| Formula | System | Theory | Distance in the product between the formerly bonded W and F atoms [Å] | Residual W···F Mayer bond order in the product after cleavage of that bond | new W–C bond length in the product [Å] | BO_Mayer(W–C) of the new bond in the product | new Si–F bond length in the product [Å] | BO_Mayer(Si–F) of the new bond in the product |
|---|---|---|---|---|---|---|---|---|
| gas-phase reaction WF6 + cyclo[CH2SiH2CH2SiH2] → W(CH2SiH2CH2SiH2F)F5 | second reactant: a molecular model of a carbosilane ring of two Si; surface modeled: a low-k organosilicate | ωB97X-D3(BJ) | 4.46 | 0.00 | 2.08 | 1.10 | 1.61 | 1.03 |